AlN (wurtzite), Sr content 12.5% and Sn content 12.5% of cation sites, stress-free, one quasi-random Al36Sr6Sn6N48 cell; r2SCAN+rVV10; static dielectric tensor component ε_11 = ε_22 at constant strain (3 ∥ c) 9.62; ε_zz (static, z ∥ c) at constant strain 10.69
N substituting for one Co atom 1.9 Å beneath the (0001) surface of ferromagnetic Co, N relaxes off the site; BEEF-vdW on rescaled rev-vdW-DF2 geometries (remark: the same calculation in rev-vdW-DF2 missed its lab check on pure metals); substitution energy of N for Co (N referenced to gas-phase NH3 minus 3/2 H2, Co to ferromagnetic bulk Co) 3.06 eV; ΔE_seg (this site minus the equivalent site at 4.0 Å depth) 0.05 eV
HCO adsorbed on Rh(111) precovered with 6.0 Cl per nm², 1.01 nm² cell; optB88-vdW//rev-vdW-DF2 (remark: the same calculation in rev-vdW-DF2 missed its lab check on clean surfaces); formation energy taking CH4(g), H2O(g) and H2(g) as reference states 1.44 eV
C_i at the asymmetric 86° GB (8 -9 1 5)/(4 -3 -1 -15), hcp Ru, site ranked 44 of 84 from the most stable by a learned potential, 0.97 solute atoms per nm²; LAK + Landauer transport (remark: the same calculation in r2SCAN missed its lab check on pure metals' clean boundaries); added area-specific resistance vs. the undoped boundary 0.028 fΩ m²; Sharvin-corrected specific resistance 0.850 fΩ m²; average reflection probability R for electrons incident from the (8 -9 1 5) grain 55.4 %; average reflection probability R for electrons incident from the (4 -3 -1 -15) grain 61.2 %; Landauer conductance per unit area 0.6858 ×10¹⁵ S/m²